Simulation summary

With r2SCAN+rVV10, we obtain for NaTlZrBr6 [P-31c] a number of electrons in occupied 6s states per Tl atom of 2.0, a normalized first moment of the occupied Tl 6s projected density of states about the VBM of -3.48 eV, a number of electrons in occupied 6p states per Tl atom of 0.8, a number of electrons in occupied 4d states per Zr atom of 2.5, a number of electrons in occupied 4p states per Br atom of 5.4 and a normalized first moment of the occupied Br 4p projected density of states about the VBM of -1.97 eV.

With r2SCAN+U, we obtain for KPu2SnCl8 [P2/m] a number of electrons in occupied 3p states per K atom of 5.9, a barycentre of the filled part of the K 3p band referenced to the Fermi energy of -14.81 eV, a number of electrons in occupied 6d states per Pu atom of 1.1, a barycentre of the filled part of the Pu 6d band referenced to the Fermi energy of -5.55 eV, a number of electrons in occupied 5f states per Pu atom of 5.6 and a barycentre of the filled part of the Pu 5f band referenced to the Fermi energy of -1.45 eV.

Calculations on CuEuSb [P6$_3$/mmc, hexagonal] with r2SCAN yield a number of electrons in occupied 5d states per Eu atom of 1.6, a number of electrons in occupied 4f states per Eu atom of 6.9, a barycentre of the filled part of the Eu 4f band referenced to the Fermi energy of -0.34 eV, a number of electrons in occupied 3d states per Cu atom of 9.8, a barycentre of the filled part of the Cu 3d band referenced to the Fermi energy of -3.31 eV and a number of electrons in occupied 5s states per Sb atom of 1.5.

Calculations on Nb$_2$RhV [Ama2, orthorhombic] with r2SCAN yield a number of electrons in occupied 4d states per Nb atom of 4.3, a barycentre of the filled part of the Nb 4d band referenced to the Fermi energy of -2.37 eV, a number of electrons in occupied 3d states per V atom of 3.8, a barycentre of the filled part of the V 3d band referenced to the Fermi energy of -1.67 eV, a number of electrons in occupied 4d states per Rh atom of 8.1 and a barycentre of the filled part of the Rh 4d band referenced to the Fermi energy of -3.40 eV.

With r2SCAN, we obtain for SrZn$_{13}$ [Fm-3c, cubic] a number of electrons in occupied 3d states per Zn atom of 10 and a barycentre of the filled part of the Zn 3d band referenced to the Fermi energy of -8.08 eV.

With r2SCAN, we obtain for Ti3ZnIn [C2/m] a number of electrons in occupied 5p states per In atom of 2.8 and a barycentre of the filled part of the In 5p band referenced to the Fermi energy of -2.67 eV.

Calculations on C$_{18}$H$_{15}$CrNO$_3$ [P-1, triclinic] with r2SCAN+rVV10 yield a number of electrons in occupied 2p states per C atom of 2.7, a normalized first moment of the occupied C 2p projected density of states about the VBM of -5.27 eV, a number of electrons in occupied 2p states per O atom of 4.5 and a normalized first moment of the occupied O 2p projected density of states about the VBM of -5.95 eV.

Calculations on AmS$_2$Tl [R-3m, rhombohedral] with r2SCAN+rVV10 yield a number of electrons in occupied 6s states per Tl atom of 1.9, a barycentre of the filled part of the Tl 6s band referenced to the Fermi energy of -4.60 eV, a number of electrons in occupied 6p states per Tl atom of 0.9, a number of electrons in occupied 6d states per Am atom of 2.0, a number of electrons in occupied 5f states per Am atom of 6.4 and a barycentre of the filled part of the Am 5f band referenced to the Fermi energy of -0.86 eV.

Calculations on Ga$_6$Mn$_6$Sc [Imm2, orthorhombic] with r2SCAN yield a number of electrons in occupied 4p states per Ga atom of 2.4 and a barycentre of the filled part of the Ga 4p band referenced to the Fermi energy of -3.28 eV.

Calculations on AlCo$_2$ [Cmcm, orthorhombic] with r2SCAN yield a number of electrons in occupied 3d states per Co atom of 7.8, a barycentre of the filled part of the Co 3d band referenced to the Fermi energy of -2.65 eV, a number of electrons in occupied 3p states per Al atom of 2.5 and a barycentre of the filled part of the Al 3p band referenced to the Fermi energy of -4.33 eV.

With r2SCAN, we obtain for Au$_2$CaO$_4$ [I4$_1$/a, tetragonal] a number of electrons in occupied 5d states per Au atom of 8.8, a normalized first moment of the occupied Au 5d projected density of states about the VBM of -3.83 eV, a number of electrons in occupied 2p states per O atom of 5.0 and a normalized first moment of the occupied O 2p projected density of states about the VBM of -2.81 eV.

With r2SCAN, we obtain for LaRhZn$_2$ [Pmmn, orthorhombic] a number of electrons in occupied 3d states per Zn atom of 10 and a barycentre of the filled part of the Zn 3d band referenced to the Fermi energy of -7.45 eV.